First-principles data

With PBE+D3(BJ), we obtain for a phosphorus-for-selenium substitution (site 2 of 6) in WMoSe₃Te in P3m1 (1 in 18) a length of lattice vector a of 3.331 Å, a unit cell dimension c of 25.58 Å, an average nearest-neighbor distance at the 3-coordinate dopant site of 2.416 Å and a lattice volume change on a per-atom basis of -1.180 %.

Calculations on a boron-for-nitrogen substitution (next to 2 Hf and 4 Zr) in ordered Hf₀.₅Zr₀.₅N in P4/mmm (1 in 16) with r2SCAN yield a length of lattice vector a of 3.231 Å, a unit cell dimension c of 4.568 Å, an average nearest-neighbor distance at the 6-coordinate dopant site of 2.280 Å and a lattice volume change on a per-atom basis of 1.244 %.

Calculations on TiSn₂Se₆ in P3̄m1 with PBE+D3(BJ) yield a length of lattice vector a of 3.735 Å and a unit cell dimension c of 17.90 Å.

Calculations on a copper-for-silver substitution (9-fold site) in MgYAg in P31m (1 in 9) with r2SCAN yield a length of lattice vector a of 7.585 Å, a unit cell dimension c of 4.196 Å, an average nearest-neighbor distance at the 9-coordinate dopant site of 2.989 Å and a lattice volume change on a per-atom basis of -1.024 %.

With PBE, we obtain for a silicon-for-aluminum substitution in alpha-NaAlO₂ (under +1.2% of biaxial strain in the (0001) plane (on the ordered crystal's own axes), 1 in 7) a length of lattice vector a of 2.935 Å, a unit cell dimension c of 16.47 Å, an average nearest-neighbor distance at the 6-coordinate dopant site of 1.874 Å and a lattice volume change on a per-atom basis of 2.461 %.

With PBEsol, we obtain for Cu substituting for Ni in Co2NiAl in I4/mmm (1 in 8) a length of lattice vector a of 3.532 Å, a unit cell dimension c of 7.028 Å, an average nearest-neighbor distance at the 12-coordinate dopant site of 2.508 Å and a lattice volume change on a per-atom basis of 0.342 %.

With r2SCAN, we obtain for Al4P2AsSb in R3m a length of lattice vector a of 4.028 Å and a unit cell dimension c of 39.59 Å.

Calculations on Ga substituting for Si (site 5 of 9) in GeSi9 in R3m (1 in 36) with PBEsol yield a length of lattice vector a of 3.857 Å, a unit cell dimension c of 47.41 Å, an average nearest-neighbor distance at the 4-coordinate dopant site of 2.407 Å and a lattice volume change on a per-atom basis of 0.302 %.